First-principles data

With WC, we obtain for ordered Ca2Zn0.5Cd0.5Si (P4/mmm, No. 123) (remark: doubtful: it includes the strain energy of another functional's geometry) a ΔH_mix relative to Ca2ZnSi (Fm-3m) and Ca2CdSi (Fm-3m) of 0.868 meV atom⁻¹.